Calculated properties

HSE predicts that Ga substituting for Al (site 1 of 3) in MgLa2Zn3Al4 (C222) (1 in 12) has a density of states within about 0.4 eV of the Fermi level of 0.273 states/eV per atom. HSE gives Sn4P7N (R3) a density of states within about 0.4 eV of the Fermi level of 0.157 states/eV per atom. GGA-PBEsol gives Co3MoSi5 (I-4m2, no. 119) a density of states within about 0.4 eV of the Fermi level of 0.301 states/eV per atom. r²SCAN gives Cl substituting for O (next to 2 Cu) in Ca2CuO3 (Immm) (1 in 15) a density of states within about 0.4 eV of the Fermi level of 0.154 states/eV per atom. GGA-PBEsol predicts that Pb_V in V2MgO4 (I41/amd, no. 141) (1 in 8) has a density of states within about 0.4 eV of the Fermi level of 0.562 states/eV per atom, a spin polarisation near the Fermi level of -10.01 %, a net spin moment of the cell of 0.551 μB and a largest spin moment on one atom of 1.421 μB. r²SCAN+SOC predicts that SnPd2Se3 (P-3, no. 147) has a density of states within about 0.4 eV of the Fermi level of 0.487 states/eV per atom. r²SCAN gives PdPtGe (P4/nmm) a density of states within about 0.4 eV of the Fermi level of 0.180 states/eV per atom, a shear modulus (Hill average) of 42.02 GPa, a Young's modulus (Hill average) of 116.6 GPa, an elastic constant C11 of 219.9 GPa, an elastic constant C12 of 149.8 GPa and an elastic constant C13 of 127.2 GPa. r²SCAN+rVV10+SOC gives MoP (P3m1) a density of states within about 0.4 eV of the Fermi level of 0.393 states/eV per atom. HISS predicts that GaAgAu2Ba (I-4m2, no. 119) has a density of states within about 0.4 eV of the Fermi level of 0.353 states/eV per atom. HSE gives Cu4Au2La3 (C2/m, no. 12) a density of states within about 0.4 eV of the Fermi level of 0.569 states/eV per atom. GGA-PBEsol gives CaCu3O4 (Cmmm) a density of states within about 0.4 eV of the Fermi level of 0.349 states/eV per atom, a spin polarisation near the Fermi level of 3.27 % and a largest spin moment on one atom of 0.143 μB. r²SCAN+rVV10 predicts that neutral Pt_Cu (site 1 of 3) in Cu3Pt5 (P1, no. 1) (24-atom cell) has a density of states within about 0.4 eV of the Fermi level of 0.879 states/eV per atom. optPBE-vdW predicts that neutral v_C (next to 4 Nb and 2 V) in VNbC (C2/m, no. 12) (36-atom cell) has a density of states within about 0.4 eV of the Fermi level of 0.701 states/eV per atom. GGA-PBEsol predicts that Nb3TaCa3N8 (R-3m, no. 166) has a density of states within about 0.4 eV of the Fermi level of 0.243 states/eV per atom. r²SCAN predicts that neutral V_Nb in Al4Ni2Ru3Nb (Amm2, no. 38) (40-atom cell) has a density of states within about 0.4 eV of the Fermi level of 0.306 states/eV per atom. GGA-PBEsol predicts that Cd_Cr in CrN (I4/mmm, no. 139) (1 in 16) has a density of states within about 0.4 eV of the Fermi level of 0.752 states/eV per atom, a spin polarisation near the Fermi level of 7.81 %, a net spin moment of the cell of 2.661 μB and a largest spin moment on one atom of 2.086 μB. r²SCAN gives Si substituting for Ga (8-fold site) in BaGa3Al4 (P4/mmm) (1 in 24) a density of states within about 0.4 eV of the Fermi level of 0.207 states/eV per atom. HISS predicts that TiNi4P2 (P42/mnm) has a density of states within about 0.4 eV of the Fermi level of 0.496 states/eV per atom. r²SCAN+rVV10 predicts that a neutral Zr vacancy in ZrRhAs (P31m) (27-atom cell) (remark: doubtful: the average over energy may be far from the value at the Fermi level itself, and can even change the other way) has a density of states within about 0.4 eV of the Fermi level of 0.518 states/eV per atom. AM05 predicts that Ba_Sr (12-fold site) in In3Sr9O2 (P-3m1, no. 164) (1 in 18) has a density of states within about 0.4 eV of the Fermi level of 0.806 states/eV per atom. SG4 gives neutral Ni_Al (site 1 of 5) in Al5Ag4Ni (Pm, no. 6) (40-atom cell) a density of states within about 0.4 eV of the Fermi level of 0.309 states/eV per atom. N12 gives Re substituting for Si in Nb5Si3 (P63/mcm) (1 in 12) a density of states within about 0.4 eV of the Fermi level of 0.737 states/eV per atom. HISS gives Cd_Cr in C15 Cr2Nb (1 in 16) a density of states within about 0.4 eV of the Fermi level of 0.481 states/eV per atom. PBEsol+SOC gives corundum-type Ti2O3 a density of states within about 0.4 eV of the Fermi level of 0.585 states/eV per atom.